compound; system; functional; remark; result
As vacancy near the As-terminated In0.5Ga0.5As(001)/Al2O3 interface; 3.8 Å into the In0.5Ga0.5As from interface 1, the upper As-terminated (001) face of In0.5Ga0.5As against Al2O3, site bonded to 2 Ga + 2 In; HSE06; "one site in one model; one charge is only metastable; includes a wider rearrangement of the stack; this method missed its lab check"; "trap energy E_T − E_V for the +3/+1 transition, with respect to the In0.5Ga0.5As valence band -0.28 eV; conduction band minimum of In0.5Ga0.5As minus the (+3/+1) charge transition level 0.80 eV; thermodynamic charge-state transition energy (+3/+1) measured from the valence band top of amorphous Al2O3 3.79 eV; E_CBM(a-Al2O3) − ε(+3/+1) 1.65 eV; trap energy E_T − E_V for the +2/+1 transition, with respect to the In0.5Ga0.5As valence band -0.69 eV; conduction band minimum of In0.5Ga0.5As minus the (+2/+1) charge transition level 1.21 eV"
V_Ga near the interface of pseudomorphic In0.5Ga0.5As on InP(001); 5.2 Å from interface 1 on the In0.5Ga0.5As side, site with 4 As neighbors; TASK; "one site in one model; a metastable level in HSE06; the defect moves or rebonds away from this site; a broken-symmetry spin state; the same calculation in HSE06 missed its lab check"; trap energy E_T − E_V for the 0/-1 transition, with respect to the In0.5Ga0.5As valence band 0.17 eV
an As vacancy near the interface of pseudomorphic In0.5Al0.5As on In0.5Ga0.5As(001); 5.1 Å into the In0.5Al0.5As from interface 1, at a site bonded to 2 Al + 2 In; r2SCAN; "one site in one model; one charge is only metastable; the defect moves or rebonds away from this site; includes a wider rearrangement of the stack; not converged with the cell's size; the same calculation in HSE06 missed its lab check"; trap energy E_T − E_V for the -2/-3 transition, with respect to the In0.5Ga0.5As valence band 0.89 eV